First-principles data

When the (010) surface of Al5NAs4 (Cm) (5.8 Å film) is calculated with PET-MAD-S 1.6 (machine-learned potential), the surface energy is 0.80 J/m2. When the (112̄0) surface of ordered AlP₀.₅As₀.₅ (P6̄m2, #187) (5.5 Å film) is calculated with PET-OMAD-S (machine-learned potential), the surface energy is 0.55 J/m2. When the (110) surface of ordered NbW₀.₅Mo₀.₅ (P4/mmm, #123) (6.8 Å film) is calculated with PET-OMat-S (machine-learned potential), the surface energy is 2.65 J/m2. When the (112̄0) surface of ULiO₃ (R3c, #161) (8.1 Å film) is calculated with PBEsol, the surface energy is 1.03 J/m2. When the (101) surface of CoIrGe₄ (P4/mmm, #123) (10.0 Å film) is calculated with PBEsol (remark: doubtful: the cells may differ in a second way, such as a distortion that only some of them made, so their differences needn't come from the stated change), the surface energy is 1.00 J/m2. We ran r2SCAN+rVV10 on the (010) surface of Mg₃SSe₂ (Cc, #9) (18.6 Å film) (remark: doubtful: it includes the strain energy of another functional's geometry) and found that its surface energy is 0.69 J/m2. We ran r2SCAN+D3(BJ) on the (110) surface of Y2ZrAs3 (I4/mmm) (8.4 Å film) (remark: doubtful: it includes the strain energy of another functional's geometry) and found that its surface energy is 0.90 J/m2. When the (101̄0) surface of Au₃Co₂Ti₃ (P6̄2m, #189) (17.6 Å film) is calculated with PBEsol, the surface energy is 2.55 J/m2. When the (010) surface of ordered Hf₀.₅Zr₀.₅Ge (Pmc2₁, #26) (5.3 Å film) is calculated with r²SCAN, the surface energy is 2.16 J/m2. We ran PBEsol on the (10-10) surface of MgSn5 (P-62m) (4.9 Å film) and found that its surface energy is 0.47 J/m2. We ran MACE-MPA-0 (machine-learned potential) on the (101̄0) surface of Al₅Co (P3̄m1, #164) (9.7 Å film) and found that its surface energy is 1.05 J/m2. When the (110) surface of CoRhHfSc (F4̄3m, #216) (11.2 Å film) is calculated with HSE06 (remark: doubtful: it includes the strain energy of another functional's geometry), the surface energy is 1.93 J/m2. When the (110) surface of Sc₅SiS₄ (I4/m, #87) (5.8 Å film) is calculated with MS-B86bl (remark: doubtful: it includes the strain energy of another functional's geometry), the surface energy is 0.73 J/m2. When the (101̄0) surface of Ni₃Sr₂ (P3̄m1, #164) (7.0 Å film) is calculated with HSE06 (remark: doubtful: it includes the strain energy of another functional's geometry), the surface energy is 0.70 J/m2. When the (110) surface of Ni₃Co₂As₂ (Ibam, #72) (10.0 Å film) is calculated with HSE06 (remark: doubtful: it includes the strain energy of another functional's geometry), the surface energy is 1.55 J/m2. We ran r2SCAN+SOC on the (100) surface of Pd₂SrSb (Pnma, #62) (3.9 Å film) (remark: doubtful: it includes the strain energy of another functional's geometry) and found that its surface energy is 0.91 J/m2. We ran PBEsol on the (010) surface of MoW₂Ta (Imm2, #44) (9.0 Å film) and found that its surface energy is 3.26 J/m2. We ran r²SCAN on the (110) surface of VRhNiZn (P4mm) (7.7 Å film) and found that its surface energy is 2.15 J/m2. When the (110) surface of AgScBaS₂Se (Cmcm, #63) (11.5 Å film) is calculated with MS-B86bl (remark: doubtful: it includes the strain energy of another functional's geometry), the surface energy is 0.33 J/m2. We ran r²SCAN on the (010) surface of CoRaN₃ (C2/m, #12) (8.9 Å film) and found that its surface energy is 0.46 J/m2. We ran PBEsol on the (110) surface of WVGeSi₃ (P4mm, #99) (6.8 Å film) and found that its surface energy is 2.31 J/m2. We ran MS-PBEl on the (100) surface of GaCuPt₂ (I4/mmm, #139) (7.9 Å film) (remark: doubtful: it includes the strain energy of another functional's geometry) and found that its surface energy is 1.84 J/m2. When the (112̄0) surface of Al₂PtSr (R3̄m, #166) (6.5 Å film) is calculated with r²SCAN, the surface energy is 1.18 J/m2. When the (001) surface of AlCu₂Ag (Pmmn, #59) (14.0 Å film) is calculated with vdW-DF-C09, the surface energy is 1.53 J/m2.